Simulation summary

With GFN1-xTB (tight binding), we obtain for trigonal WMoS2Se2 (P3m1) (+3% biaxial strain in the (0001) plane) (remark: without LO-TO splitting) a top zone-centre optical mode of 400 cm^-1. Calculations on monoclinic In3Ga2AlP6 (Cm) with DFT-PBEsol yield a volume of 22.7 Å³ per atom. Calculations on NaCl-type silver chloride (+1% biaxial strain in the (001) plane) with DFT (LDA) (remark: doubtful) yield a birefringence Δn (n_e − n_o) of 0.036. With PET-OMat-S (machine-learned potential), we obtain for trigonal GaAl2PAs2 (P3m1) a volume of 22.7 Å³ per atom. Calculations on tetragonal Li5Cl4Br (I4/mmm) (at 16 GPa) with PBE+D3(BJ) yield a hole eff. mass (directional harmonic avg.) of 0.740 m_e. Calculations on cubic perovskite lead metastannate (started as Pmmm) with DFT-PBEsol yield a formation energy of -1.46 eV atom⁻¹. Calculations on Zr3Al3C5 (P63/mmc) with PET-OMAD-S (machine-learned potential) yield a formation energy of -0.60 eV atom⁻¹. Calculations on monoclinic HfWGa6 (C2/m) with SevenNet-l3i5 (machine-learned potential) yield a Hill-averaged shear modulus G_H of 20.36 GPa, a modulus of elasticity (Hill average) of 57.60 GPa, a polycrystalline Poisson's ratio ν (Hill average) of 0.414, a v_L (polycrystal) of 3.727 km s⁻¹, a shear sound speed (polycrystalline) of 1.425 km s⁻¹ and a Debye temperature Θ_D from the average sound velocity of 190.3 K.